{"formula": "Hf3FeNi2", "sg": "Cmmm", "xc": "r2SCAN", "Hf–Fe nearest-neighbor distance [angstrom]": 2.73, "Hf–Ni nearest-neighbor distance [angstrom]": 2.73}
{"formula": "Hf6RhTe2", "sg": "P-62m", "xc": "r2SCAN", "Hf–Rh nearest-neighbor distance [angstrom]": 2.63, "Hf–Te nearest-neighbor distance [angstrom]": 2.97}
{"formula": "Na2ZrS3", "sg": "C2/m", "xc": "r2SCAN", "Zr–S nearest-neighbor distance [angstrom]": 2.57, "Na–S nearest-neighbor distance [angstrom]": 2.74}
{"formula": "RbCuTiSe2S", "sg": "Cmcm", "xc": "r2SCAN", "Cu–S nearest-neighbor distance [angstrom]": 2.27, "Cu–Se nearest-neighbor distance [angstrom]": 2.36, "Ti–S nearest-neighbor distance [angstrom]": 2.56, "Rb–S nearest-neighbor distance [angstrom]": 3.38}
{"formula": "RbTl2CuCl5", "sg": "I422", "xc": "r2SCAN+U+rVV10", "Cu–Cl nearest-neighbor distance [angstrom]": 2.25, "Tl–Cl nearest-neighbor distance [angstrom]": 3.11, "Rb–Cl nearest-neighbor distance [angstrom]": 3.32}
{"formula": "NaAgHfCl6", "sg": "P-31c", "xc": "r2SCAN+rVV10", "Hf–Cl nearest-neighbor distance [angstrom]": 2.46, "Ag–Cl nearest-neighbor distance [angstrom]": 2.73, "Na–Cl nearest-neighbor distance [angstrom]": 2.78}
{"formula": "Nb3SBr6Cl", "sg": "P3m1", "xc": "r2SCAN+rVV10", "Nb–S nearest-neighbor distance [angstrom]": 2.39, "Nb–Br nearest-neighbor distance [angstrom]": 2.55, "Nb–Cl nearest-neighbor distance [angstrom]": 2.71}
{"formula": "CaBiPuO6", "sg": "P-31c", "xc": "r2SCAN", "Pu–O nearest-neighbor distance [angstrom]": 2.01, "Bi–O nearest-neighbor distance [angstrom]": 2.34, "Ca–O nearest-neighbor distance [angstrom]": 2.42}
{"formula": "copper(II) phosphate", "sg": "P21/c", "xc": "r2SCAN+U", "P–O nearest-neighbor distance [angstrom]": 1.51, "Cu–O nearest-neighbor distance [angstrom]": 1.90}
{"formula": "Fr4Sr3F10", "sg": "I4/mmm", "xc": "r2SCAN", "Sr–F nearest-neighbor distance [angstrom]": 2.39, "Fr–F nearest-neighbor distance [angstrom]": 2.96}
{"formula": "Cr2Pd4Pt3", "sg": "C2/m", "xc": "r2SCAN", "Cr–Pt nearest-neighbor distance [angstrom]": 2.72, "first-neighbor distance r(Pd–Pd) [angstrom]": 2.72, "Cr–Pd nearest-neighbor distance [angstrom]": 2.74, "Pd–Pt nearest-neighbor distance [angstrom]": 2.74}
{"formula": "La3CuAg3", "sg": "Imm2", "xc": "r2SCAN", "Cu–Ag nearest-neighbor distance [angstrom]": 2.57, "first-neighbor distance r(Ag–Ag) [angstrom]": 2.82, "La–Cu nearest-neighbor distance [angstrom]": 3.04, "La–Ag nearest-neighbor distance [angstrom]": 3.20}
{"formula": "CrPd5Se", "sg": "P4/mmm", "xc": "r2SCAN", "Pd–Se nearest-neighbor distance [angstrom]": 2.55, "Cr–Pd nearest-neighbor distance [angstrom]": 2.77, "first-neighbor distance r(Pd–Pd) [angstrom]": 2.77}
{"formula": "quaternary Heusler MnCoRhSn", "xc": "r2SCAN", "Co–Sn nearest-neighbor distance [angstrom]": 2.66, "Mn–Co nearest-neighbor distance [angstrom]": 2.66, "Mn–Rh nearest-neighbor distance [angstrom]": 2.66}
{"formula": "K2NaV3F12", "sg": "R-3", "xc": "r2SCAN+U", "V–F nearest-neighbor distance [angstrom]": 1.88, "Na–F nearest-neighbor distance [angstrom]": 2.40, "K–F nearest-neighbor distance [angstrom]": 2.67}
{"formula": "Ti2Cr4Si3C3", "sg": "C2/c", "xc": "r2SCAN", "Cr–C nearest-neighbor distance [angstrom]": 1.96, "Ti–C nearest-neighbor distance [angstrom]": 2.13, "Cr–Si nearest-neighbor distance [angstrom]": 2.51}
{"formula": "Hf2IrGe2", "sg": "P4/mbm", "xc": "r2SCAN", "Ir–Ge nearest-neighbor distance [angstrom]": 2.47, "Hf–Ge nearest-neighbor distance [angstrom]": 2.73}
{"formula": "Cs2Rb3NpO6", "sg": "C2/m", "xc": "r2SCAN", "Np–O nearest-neighbor distance [angstrom]": 2.03, "Rb–O nearest-neighbor distance [angstrom]": 2.78, "Cs–O nearest-neighbor distance [angstrom]": 3.00}
{"formula": "Cs2NaSmI6", "sg": "Fm-3m", "xc": "r2SCAN+rVV10", "Sm–I nearest-neighbor distance [angstrom]": 3.04, "Na–I nearest-neighbor distance [angstrom]": 3.06, "Cs–I nearest-neighbor distance [angstrom]": 4.31}
{"formula": "VW2Mn5B2", "sg": "P4/mbm", "xc": "r2SCAN", "Mn–B nearest-neighbor distance [angstrom]": 2.07, "V–Mn nearest-neighbor distance [angstrom]": 2.42, "W–B nearest-neighbor distance [angstrom]": 2.46}
{"formula": "SrAu9Al2", "sg": "I41/amd", "xc": "r2SCAN", "Au–Al nearest-neighbor distance [angstrom]": 2.71, "Sr–Au nearest-neighbor distance [angstrom]": 3.44}
{"formula": "Rb3GePSe7", "sg": "P-1", "xc": "r2SCAN+rVV10", "P–Se nearest-neighbor distance [angstrom]": 2.16, "Ge–Se nearest-neighbor distance [angstrom]": 2.27, "first-neighbor distance r(Se–Se) [angstrom]": 2.35, "Rb–Se nearest-neighbor distance [angstrom]": 3.42}
{"formula": "V3Rh5", "sg": "Amm2", "xc": "r2SCAN", "V–Rh nearest-neighbor distance [angstrom]": 2.62, "first-neighbor distance r(Rh–Rh) [angstrom]": 2.63}
{"formula": "KTl2Ni2F7", "sg": "I4/mmm", "xc": "r2SCAN+U", "Ni–F nearest-neighbor distance [angstrom]": 1.98, "K–F nearest-neighbor distance [angstrom]": 2.83, "Tl–F nearest-neighbor distance [angstrom]": 2.85}